Calculated properties

DFT-r2SCAN predicts that Ta3Pd7Au2 [I4/mmm, no. 139] has a calculated E_g of 0.00 eV.
DFT-HSE06 predicts that Dy2Ti2O7 [Fd-3m, no. 227] (remark: 4f levels left out) has a calculated E_g of 4.49 eV.
DFT-r2SCAN predicts that AcGaO3 [Pm-3m, no. 221] has a calculated E_g of 3.92 eV.
DFT-HSE06 gives Ti2O3 [Cm] a calculated E_g of 1.74 eV. In the lab, Ti2O3 (corundum, R-3c) shows a band gap of 0.2 eV (298 K).
DFT-HSE06 gives VFeRuAl [F-43m] a calculated E_g of 0.76 eV.
DFT-HSE06 predicts that V2Te3 [C2/m, no. 12] has a calculated E_g of 0.28 eV.
DFT-HSE06 gives Pd8Zn2Si [Immm, no. 71] a calculated E_g of 0.00 eV.
r2SCAN+rVV10 gives SnN2F4 [P-1, no. 2] a calculated E_g of 4.67 eV.